Calculated properties

At the r2SCAN+rVV10 level, the band of the Si-O stretch of OH bonded to Si (mixed with the motion of the slab's own bonds; one mode per cell) at the reacting site after the step O-HfCl3* + NH3 → O-HfCl2(NH2)* + HCl (earlier: HfCl4 binds at O-H and loses Cl as HCl) on (101) surface of α-cristobalite SiO<sub>2</sub> with 4.9 Q³ silanols/nm² (cell area 1.6 nm²) (remark: the product may have lower forms) shows a mean length of the stretching bonds of 1.611 Å, a Cartesian force constant between the bond's two atoms (along the bond) of 28.6 eV/Å² and a share of the named motion in the band of 77 %.
At the DFT (PBEsol) level, a random distribution of C on the N sublattice of Ta<sub>2</sub>N in P-3m1, trigonal (defect-to-lattice-site ratio 12.1:100, corresponding to 36% of the nitrogen positions) shows a typical distance from C to the nearest C of 3.09 Å, a typical distance from C to the nearest N of 3.08 Å, a typical distance from C to the nearest Ta of 2.16 Å, a typical distance from N to the nearest N of 3.09 Å, a typical distance from N to the nearest Ta of 2.16 Å and a typical distance from Ta to the nearest Ta of 2.97 Å.
At the hybrid DFT (HSE06) level, H in an interstitial position (H<sub>i</sub>) in alpha-TeO<sub>2</sub> shows a distance from the H atom to its nearest neighbour, O (charge +1) of 0.97 Å and a distance from the H atom to its nearest neighbour, O (charge -1) of 1.00 Å.
According to r2SCAN+rVV10//rev-vdW-DF2, the dissociation of adsorbed AlH(CH<sub>3</sub>)Cl into adsorbed AlHCl and CH<sub>3</sub> on the Al-terminated Al<sub>3</sub>Ti(110) surface (remark: this method puts whole depositions too far uphill) has a reaction energy (each species adsorbed separately) of 0.50 eV.
According to r2SCAN-D4//ωB97X-D3(BJ), the gas-phase dissociative electron attachment e⁻ + PtMe3(OH) → PtMe3⁻ + OH (remark: not checked against measurements) has a thermochemical threshold energy at 0 K of 1.32 eV.
According to rev-vdW-DF2, MoOCl<sub>3</sub> on the (110) surface of molybdenum precovered with 23.2 boron atoms per nm² (surface cell area 1.12 nm²) has a shortest bond from adsorbate Mo to surface B of 2.17 Å, a shortest bond from adsorbate Mo to surface Mo of 3.17 Å, a shortest bond from adsorbate Cl to surface B of 1.90 Å, a shortest bond from adsorbate O to surface B of 1.49 Å, a longest Mo-Cl bond length within the adsorbate of 2.52 Å and a Mo-O bond length within the adsorbate of 2.09 Å.
At the r2SCAN+rVV10 level, defective WZ AlN ([V<sub>cation</sub>] = 2.08% of cation sites, [V_N] = 2.08% of N sites, mutually compensating) (Al<sub>47</sub>N<sub>47</sub> cell at its equilibrium lattice parameters) shows a volume per cation site of 20.92 Å³, a c/a ratio of 1.598 and a mean internal parameter u of 0.3880.
According to rev-vdW-DF2//r2SCAN+rVV10, the removal of one surface atom as H2O(g) on InGaZnO<sub>4</sub> (amorphous, initially bare) after HF adsorption to a surface coverage of 12.0 per square nanometer (1.16 nm² surface cell) (remark: not checked against measurements; a rebuilt layer, which a real surface needn't reach; an upper bound; one patch of a glass that a learned potential made) has a removal energy (at the easiest site found, with any ligands taken from the surface) of 1.01 eV.
According to r2SCAN+rVV10, the reaction WCl5 → WCl4* + Cl* (with one of the surface's O pulled off it and onto the W, so that the unit has no bond to the surface) on Cu<sub>2</sub>O(100) with a bridging OH density of 5.6 nm⁻², as a model of the native oxide on Cu (1.43 nm² supercell) (remark: other bonds change too) has a length of the new W-O bond in the product of 1.73 Å and a length of the new Cl-Cu bond in the product of 2.14 Å.
According to rev-vdW-DF2//r2SCAN+rVV10, the etch step Cl2(g) → 2 Cl (together on the site's own Si), with the surface's Ge-Si (the named bond) and Si-Cl parted (the first reaction of Cl2 near the Si-Ge back bond of (*Ge)(*Si)SiCl2; once the site has reacted with 1 Cl2) on Si<sub>0.5</sub>Ge<sub>0.5</sub>(100) (2×1) reconstruction with one Cl on each atom of the dimers (1.22 nm² surface cell) (remark: r2SCAN+rVV10 missed its lab check on barriers; a higher saddle may lie on the way; another bond may react more easily; includes the strain of a crowded layer; one random arrangement of the alloy) has an activation barrier (from the adsorbed state) of 0.65 eV, a transition-state energy (relative to the separated reactants) of 0.45 eV, a reverse barrier of 2.35 eV and an overall barrier (largest rise from any state to a later one) of 0.65 eV.
According to DFT (r2SCAN), the H-N pair (H<sub>i</sub>–N<sub>i</sub>) in monoclinic HfO<sub>2</sub> (charge 0, atom: N with 1 H at 1.02 Å, 1 O at 1.49 Å and 4 Hf at 2.20 to 2.94 Å, part of the defect) has a Bader charge of N (ground state) of -0.87 e.
At the DD-r2SCAN level, Re incorporated on the Si sublattice (Re<sub>Si</sub>) in beta-Si<sub>3</sub>N<sub>4</sub> (ground-state configuration in each charge state) (remark: not checked against measurements) shows a relaxation volume (charge 0) of 7.9 Å³.
At the DFT (r2SCAN) level, the bound F–vacancy pair, with the vacancy on the Ti site, in TiSi<sub>2</sub> in Cmcm, orthorhombic (F next to 1 Si, host Si displaced off the lattice sites, including the vacancy's formation, F taken from F2 gas, removed Ti referred to the pure element) (remark: not checked against measurements) shows a solution energy (without zero-point energy) of 1.53 eV and a solution energy (with zero-point energy) of 1.56 eV.
According to DFT (r2SCAN), V substituting for Si at the (110) antiphase boundary in SiC in F-43m, cubic (after shear displacement parallel to the boundary plane, starting from the ideal structure, defect charge q = +1) has a distance from V to its nearest atom (on the site nearest the fault plane) of 1.901 Å and a distance from V to its nearest atom (far from the fault) of 1.921 Å.
At the CCSD(T)//PBE0-D3(BJ) level, the gas-phase reaction SiCl2(OH2) → SiCl2 + H2O (remark: not checked against measurements) shows a bond dissociation enthalpy at 298 K of 39.9 kJ/mol.
According to DD-PBE0 on HSE06 geometries, Rh on a lattice site (Rh<sub>Si</sub>) in Si-I (charge 0, spin 1/2, about C3v symmetry, nucleus: Si with 1 Rh at 2.34 Å and 3 Si at 2.34 Å, with the most spin) (remark: sensitive to the k-mesh; the isotropic part lacks core polarization) has an isotropic ²⁹Si hyperfine coupling a of -66.7 MHz and an axial ²⁹Si hyperfine coupling b (A∥ = a + 2b) of -25.7 MHz.
According to RPBE//rev-vdW-DF2, the reaction Pt(CH3)3(Cp)* → Pt(CH2)(CH3)2(Cp)* + H* on Si-terminated PtSi(011) (axes b < a < c) (remark: the reactant is unbound in this method, so this means little) has an activation barrier from the adsorbed reactant of 1.34 eV.
At the hybrid DFT (HSE06) level, P incorporated on the La sublattice (P<sub>La</sub>) in A-type La<sub>2</sub>O<sub>3</sub> shows a distance from the P atom to its nearest neighbour, O (charge +2) of 1.54 Å, a displacement of the P atom from the lattice site (charge +2) of 0.85 Å, a distance from the P atom to its nearest neighbour, O (charge 0) of 1.64 Å and a displacement of the P atom from the lattice site (charge 0) of 0.10 Å.
At the ωB97M-V//ωB97X-D3(BJ) level, the gas-phase dissociative ionization e⁻ + AsH2(OiPr) → AsH2 + OiPr⁺ (rearranged) + 2 e⁻ (remark: not checked against measurements) shows a thermochemical threshold energy at 0 K of 8.38 eV.
At the rev-vdW-DF2 level, NMe3 adsorbed on bare RuAl(110) (coverage 1.00 per nm², intact) (remark: the same calculation in r2SCAN+rVV10 missed its lab check) shows an adsorption energy (negative if bound) of -1.12 eV.
According to RPBE, a 5-atom Ir cluster on TiN(111), with a full layer of O in the places of the next N, and H on one O in three (best structure from the search, no reaction with the substrate) (remark: the same calculation in r2SCAN+rVV10 missed its lab check; a larger cell may hold a lower, longer shape; rests on an intact structure that is metastable against reacting with the surface; an idealized termination) has a binding energy per atom against isolated adatoms (positive if bound) of 2.94 eV, an energy to detach one atom as an isolated adatom of 3.26 eV, an energy per atom relative to the bulk metal of 2.84 eV and a binding energy per atom against free atoms (positive if bound) of 3.69 eV.
According to rev-vdW-DF2, solid Mo(C11H14)(CO)3 (C11H14 has SMILES CC1Cc2ccccc2C1C) (molecular crystal, space group P212121, 4 formula units per primitive cell, hypothetical packing copied from the Cr analogue) has a mean Mo-C bond length of 2.247 Å, a shortest intermolecular C-H contact of 2.65 Å, a shortest intermolecular O-H contact of 2.39 Å, a shortest intermolecular C-C contact of 3.43 Å and a shortest intermolecular Mo-O contact of 4.17 Å.
According to DFT (r2SCAN), diffusion of the Ni vacancy along the coincidence interface of NiAl(110) with Ru(0001) (matched at 8:15 surface cells, rotated by 30°, Ru strained by -0.2% and -2.2%) (remark: this method missed its lab check; an idealized interface; may depend on the cell's width) has a migration barrier (along [1-10]) of 1.78 eV, a migration barrier in the easiest direction minus the bulk's of -1.01 eV and a migration barrier in the easiest direction minus the bulk's, plus the segregation energy of -1.44 eV.
At the hybrid DFT (HSE06) level, a vacancy of O next to a vacancy of O in cubic Sc2O3 in Ia-3 (in its lowest form at each charge) (remark: not checked against measurements) shows a transition level above valence band (+1/0) of 4.41 eV, a pressure coefficient of the transition level's height above the valence band (+1/0) of -4 meV/GPa and a pressure coefficient of the transition level's depth below the conduction band (+1/0) of 12 meV/GPa.